Computed values

| crystal | system | method | remark | lower end of the Ir–Ir bond-length range [Å] | largest bond length d(Ir–Ir) [Å] | r(Ir_surf–N_ads) [Å] |
|---|---|---|---|---|---|---|
| clean Ir(111) | surface Ir atom (bonded to 9 Ir, and to N of the adsorbate; 0.1 Å above the adsorbate-free surface's top heavy atom) beside the adsorbed product of the step NMe2* → MeN=CH2* + H* (earlier: NMe2 is adsorbed alone), coverage 0.98 per nm² | r2SCAN+rVV10 | the product may have lower forms | 2.65 | 2.77 | 2.08 |